Computed values

| Formula | Space group | System | Functional | Result |
|---|---|---|---|---|
| Ru2B | P-6m2 | - | r²SCAN | net spin moment 0.00 μB/atom |
| Cr$_{4}$AlB$_{5}$ | No. 63 | - | r²SCAN | incompressibility 220 GPa |
| NiAs-type vanadium monotelluride | - | (10$\bar{1}$0) face | r²SCAN+rVV10 | surface energy per unit area 1.04 J/m² |
| CuGeAsS | No. 160 | - | the study of doping limits (r²SCAN, against HSE06's band edges) | E$_{C}$ − E$_{F}$ at the n-type doping limit -0.48 eV; p-type doping limit relative to the valence band maximum -0.77 eV |